formula & symmetry & method & formation energy [eV/atom] \\
\hline
GaTa$_{3}$Si & Cmmm, no. 65 & r²SCAN & -0.5 \\
Gd$_{3}$Al$_{5}$O$_{12}$ garnet & - & BEEF-vdW & -3.3 \\
Bi$_{3}$TlO$_{4}$Cl$_{2}$ & P4/mmm, no. 123 & r2SCAN+rVV10 & -1.4 \\
GaCd$_{24}$Hg$_{7}$Se$_{32}$ & P$\bar{4}$3m, no. 215 & r2SCAN+rVV10 & -0.6 \\
A15 niobium & - & r²SCAN & 0.1 \\
NiMgO$_{2}$ & I4$_{1}$/amd, no. 141 & r2SCAN+U & -2.2 \\
W$_{12}$Sc$_{7}$FeO$_{48}$ & P1, no. 1 & r²SCAN & -2.7 \\
spinel CuCo2Se4 & Fd-3m & r²SCAN & -0.4 \\
CuNb$_{2}$Si$_{2}$ & Immm, no. 71 & r²SCAN & -0.6 \\
PdCa$_{3}$N & Pnma, no. 62 & r²SCAN & -0.8 \\
MoBi$_{2}$O$_{6}$ & Cmce, no. 64 & r2SCAN+rVV10 & -1.8 \\
Ti$_{7}$HfZn$_{8}$F$_{48}$ & R$\bar{3}$, no. 148 & r2SCAN0 & -3.4 \\